Within PBEsol, the (100) surface of Ti2Ga3 (P4/m) (21.7 Å film) is found to have a workfunction of 4.09 eV.
YSc2Hf3N6 (C2/m) was studied in PBEsol, where its formation enthalpy equals -1.99 eV/atom.
A neutral H interstitial in TlCdF2Cl (P4mm) (30-atom cell) was studied in r2SCAN, where its computed largest energy gap near the Fermi level equals 2.836 eV and its computed ε(lowest unoccupied) − ε(highest occupied) equals 0.000 eV.
Within LDA, Si(i)^{×} in ordered Sr0.5Ca0.5ZnSi (P-3m1) (24-atom host supercell) is found to have an average DOS within approximately ±0.4 eV of the Fermi level of 0.361 states/eV per atom.
Cu2ZnGeS2Se2 (Pmn21) was studied in PBEsol, where its volume equals 19.8 Å3/atom.
Within PBEsol+DMFT, O(i)^{×} in BaVO2H (P4/mmm) (30-atom host supercell) is found to have a largest screened d-shell local moment in the paramagnetic phase of 1.967 Bohr magnetons and a highest instantaneous on-site magnetic moment of the d electrons of 2.219 Bohr magnetons.
Within PBEsol, the (001) surface of AgAs2 (P21/c) (11.5 Å film) is found to have a ⟨dNN⟩ of 2.463 Å, a vertical distance between the film's topmost and bottommost nuclei of 10.70 Å and a minimum nearest-neighbour distance of 2.335 Å.
the MgCuInTe3 (010) surface (Cm) (d_slab = 6.6 Å) was studied in MS0, where its ionization energy equals 4.98 eV.